## MoCl(a) → Mo(a) + Cl(a) dissociation step on the Mo(111) facet
harmonic transition-state theory on r²SCAN+rVV10//rev-vdW-DF2 results
remark: the same calculation in rev-vdW-DF2 missed its lab check on barriers
log10 of the forward rate constant in s⁻¹ (200 °C): 8.2
log10 of the forward rate constant in s⁻¹ (300 °C): 9.0
log10 of the forward rate constant in s⁻¹ (400 °C): 9.5
log10 of the backward rate constant in s⁻¹ (300 °C, per site at unit coverages): 9.9

## reaction Ru(C2H5)Cp(CO)2* + O* → Ru(CH3CH)Cp(CO)2* + OH* on Ru(0001)
harmonic transition-state theory on rev-vdW-DF2 results
remark: this method missed its lab check on barriers
log10 of the forward rate constant in s⁻¹ (200 °C, per site at unit coverages): 1.1
log10 of the forward rate constant in s⁻¹ (300 °C, per site at unit coverages): 3.2
log10 of the forward rate constant in s⁻¹ (400 °C, per site at unit coverages): 4.7
log10 of the backward rate constant in s⁻¹ (300 °C, per site at unit coverages): 3.0